DFT results

Crystal	Symmetry	System	Method	Result
Ta3Rh	No. 225	-	rSCAN	density of states within about 0.2 eV of the Fermi energy 0.469 states/eV per atom; average electron speed at the Fermi level 3.545 10⁵ m/s
SnTe2 (tin ditelluride)	No. 164	-	DFT-HSE06	density of states within about 0.2 eV of the Fermi energy 0.406 states/eV per atom
In2Ga2NSb3	No. 8	external pressure of 3 GPa	DFT-PBEsol	density of states within about 0.2 eV of the Fermi energy 0.115 states/eV per atom
Hf3TaPd2	No. 99	-	DFT-r2SCAN	density of states within about 0.2 eV of the Fermi energy 0.596 states/eV per atom; unscreened plasma energy averaged over polarisation directions 3.655 eV; free-carrier plasma energy in the ab plane 3.959 eV; ħω_p,c 2.957 eV; orientationally averaged ρλ figure of merit 18.66 10⁻¹⁶ Ω m²; resistivity–mean free path product in the basal plane 17.05 10⁻¹⁶ Ω m²
LaPtZn	No. 187	-	LAK	density of states within about 0.2 eV of the Fermi energy 0.653 states/eV per atom; average electron speed at the Fermi level 4.733 10⁵ m/s
Ta2WNi	No. 123	-	DFT (LDA)	density of states within about 0.2 eV of the Fermi energy 0.918 states/eV per atom; average electron speed at the Fermi level 3.334 10⁵ m/s
MnPt8	No. 139	-	vdW-DF-cx	density of states within about 0.2 eV of the Fermi energy 1.238 states/eV per atom; spin polarization near EF 26.32 %; highest spin magnetic moment among all atomic sites 3.749 Bohr magnetons
Hf3TaCN3	Pmmm	-	HSEsol	density of states within about 0.2 eV of the Fermi energy 0.244 states/eV per atom
MoPtNi2	No. 25	-	DFT-HSE06	density of states within about 0.2 eV of the Fermi energy 0.445 states/eV per atom; average electron speed at the Fermi level 5.561 10⁵ m/s
HfTi2N2	Immm	-	MS-B86bl	density of states within about 0.2 eV of the Fermi energy 0.399 states/eV per atom
Y2BiO2	No. 139	+1.5% uniaxial deformation along [100]	DFT-PBEsol	density of states within about 0.2 eV of the Fermi energy 0.121 states/eV per atom; stress along the uniaxial loading direction (positive for tension) 1.094 GPa
ScTe (scandium monotelluride)	No. 129	-	HISS	density of states within about 0.2 eV of the Fermi energy 0.597 states/eV per atom; average electron speed at the Fermi level 3.772 10⁵ m/s
LaAgCuGa3	No. 187	-	DFT-PBEsol	density of states within about 0.2 eV of the Fermi energy 0.307 states/eV per atom; unscreened plasma energy averaged over polarisation directions 5.124 eV; free-carrier plasma energy in the ab plane 5.177 eV; ħω_p,c 5.017 eV; orientationally averaged ρλ figure of merit 14.49 10⁻¹⁶ Ω m²; resistivity–mean free path product in the basal plane 14.08 10⁻¹⁶ Ω m²
TaAlIr3	No. 63	-	optB88-vdW	density of states within about 0.2 eV of the Fermi energy 0.452 states/eV per atom
AgTi4	No. 139	in the AgAl4 lattice	DFT-r2SCAN	density of states within about 0.2 eV of the Fermi energy 1.158 states/eV per atom
W6MoSn	No. 200	-	DFT-PBEsol	density of states within about 0.2 eV of the Fermi energy 0.628 states/eV per atom; GH 104.4 GPa; E_Hill 278.6 GPa; stiffness matrix element C11 531.0 GPa; stiffness matrix element C12 153.2 GPa; stiffness matrix element C44 68.65 GPa